Computed values

intermetallic Nb5In (P-62m, no. 189) by hybrid DFT (HSE06) -> average volume per atom 18.7 Å^3/atom
B3N2P (I-4m2, no. 119) by GFN1-xTB (tight binding) -> θD from elastic constants 1395 K
InCuSiTe4 (I-4, no. 82) by DFT (r2SCAN) -> hole effective mass (harmonic mean over directions) 0.283 m₀
sodium mercury aluminum sulfide (NaHg2AlS4) (I-42m, no. 121) by PET-OMat-S+D3(BJ) (machine-learned potential) -> elastic tensor component C44 20.31 GPa, isotropic Poisson ratio (VRH) 0.379, longitudinal wave velocity of the polycrystalline aggregate 3.579 km s⁻¹, transverse acoustic velocity vT in polycrystalline form 1.579 km s⁻¹, θD from elastic constants 184.3 K
SrCuAgSiSSe3 (P1) by MACE-MPA-0 (machine-learned potential) -> bulk modulus B0 40 GPa
cobalt aluminum germanide (Co3Al2Ge2) (Immm, no. 71), (100) plane strained biaxially by -0.5% by DFT (r2SCAN) -> cell parameter a 3.876 Å, lattice constant b 3.973 Å, lattice parameter c 11.45 Å, calculated density 7.082 g/cm^3, average nearest-neighbor distance ⟨dNN⟩ 2.378 Å, shortest bond length from Al to its first coordination sphere 2.397 Å
SnHgSTe (C2/m, no. 12), lattice parameters set to PbSnSTe values by hybrid DFT (HSE06) -> computed band gap Eg 0.00 eV
In2Ga2AlN5 (R3m) by hybrid DFT (HSE06) (remark: doubtful: it includes the strain energy of another functional's geometry) -> formation energy from the elements -0.39 eV atom⁻¹
HfZr2N (C2) by DFT (LDA) -> mean density of states in a window of roughly ±0.4 eV centred on EF 0.704 states/eV per atom, E_mix (ref. Hf3N and Zr3N, both P6322) 4.896 meV/atom
MnFe2Al3 (Cmmm) by DFT (r2SCAN) -> mean density of states in a window of roughly ±0.4 eV centred on EF 0.422 states/eV per atom, highest zone-center phonon frequency of the computed cell 376.7 1/cm, largest local magnetic moment (spin contribution) 3.158 μ_B
aluminum nitride (AlN) (P42/mnm, no. 136), -3% [110] uniaxial strain by HSE06+BSE -> n at 589 nm including e–h interaction 2.171 [measured: unstrained AlN (P63mc): refractive index 2.2]
Mg6S5Te (Cm, no. 8) by DFT-PBEsol -> lowest zone-center optical phonon frequency (negative if imaginary) 45.06 1/cm, average high-frequency dielectric constant 4.486, zero-frequency electronic refractive index (directional average) 2.118
L12 Rh3Nb, (111) in-plane biaxial strain of -3%, no out-of-plane cell relaxation by PET-OMat-S (machine-learned potential) -> lowest zone-center optical phonon frequency (negative if imaginary) 161.8 1/cm
barium strontium calcium oxide (BaSr2CaO4) (Cmmm, no. 65) by DFT (r2SCAN) -> electron band mass 0.54 m₀
Ti2CdZnMg2O8 (Imm2, no. 44) by DFT-PBEsol -> lowest zone-center optical phonon frequency (negative if imaginary) 26.93 1/cm, average high-frequency dielectric constant 4.951, zero-frequency electronic refractive index (directional average) 2.225
Lu3LaN2Se2F2 (Cm, no. 8), (010) plane strained biaxially by -1% by DFT-PBEsol -> average volume per atom 18.2 Å^3/atom
CdMgSSe (P4/mmm, no. 123) by hybrid DFT (HSE06) -> computed band gap Eg 0.54 eV
rubidium yttrium scandium sulfide (Rb2YScS4) (P2/m, no. 10) by DFT-PBEsol -> transverse acoustic velocity vT in polycrystalline form 2.903 km s⁻¹, θD from elastic constants 328.0 K
scandium aluminum silicide (ScAl2Si2) (P-3m1, no. 164) by DFT-PBEsol -> mean density of states in a window of roughly ±0.2 eV centred on EF 0.362 states/eV per atom, direction-averaged ωp 4.490 eV, Drude plasma frequency for light polarized in the basal plane 5.400 eV, ωp ∥ c 1.470 eV, ρ0λ averaged over transport directions 16.35 10⁻¹⁶ Ω m², ρλ perpendicular to the c-axis 11.48 10⁻¹⁶ Ω m²
GaIn3N2As2 (Cm, no. 8), (010) plane strained biaxially by +1% by DFT (r2SCAN) -> average volume per atom 20.1 Å^3/atom
Zr2In (P63/mmc) by vdW-DF-cx -> mean density of states in a window of roughly ±0.2 eV centred on EF 1.084 states/eV per atom
cesium rubidium osmium oxide (CsRbOsO4) (I-4, no. 82) by hybrid DFT (HSE06) (remark: without LO-TO splitting) -> maximum zone-center phonon frequency (no LO-TO splitting) 923 1/cm
Ba2MgAu (Amm2) by OFR2 -> mean density of states in a window of roughly ±0.2 eV centred on EF 0.754 states/eV per atom, Fermi-surface average of vF 3.438 10⁵ m/s
Cu2InAlS4 (I-42m) by DFT (r2SCAN) -> formation energy from the elements -0.82 eV atom⁻¹
sodium gold cobalt oxide (Na2AuCoO4) (Cm, no. 8), (100) plane strained biaxially by +1.5% by HSE12s -> computed band gap Eg 4.00 eV
CdMgSi2P4 (I-4, no. 82), (001) plane strained biaxially by -1.2% by PET-MAD-S 1.6 (machine-learned potential) -> average volume per atom 20.9 Å^3/atom
Cs3Rb5Se4 (Pm), on the lattice of Cs3Rb5Te4 by SCAN -> computed band gap Eg 1.80 eV
Sn4SiGe3 (Pmm2, no. 25) by DFT-PBEsol -> average volume per atom 28.1 Å^3/atom
VRh (P2/m), +2% biaxial strain in the (001) plane, other dimensions held by r2SCAN+SOC -> mean density of states in a window of roughly ±0.2 eV centred on EF 0.736 states/eV per atom, total energy per atom referenced to zero strain 18.18 meV/atom, half-trace of the in-plane stress tensor (compression negative) 10.27 GPa
CdLuNO (Pmma), on the lattice of MgLuNO by DFT (r2SCAN) -> average nearest-neighbor distance ⟨dNN⟩ 2.120 Å, average distance from the Cd site to its 5 nearest neighbors 2.214 Å
scandium telluride (Sc2Te3) (R-3c, no. 167) by hybrid DFT (HSE06) -> computed minimum direct band gap 1.151 eV, hole effective mass (harmonic mean over directions) 0.196 m₀
Nb2AlN (R-3m) by MS-B86bl -> mean density of states in a window of roughly ±0.2 eV centred on EF 0.677 states/eV per atom, Fermi-surface average of vF 2.674 10⁵ m/s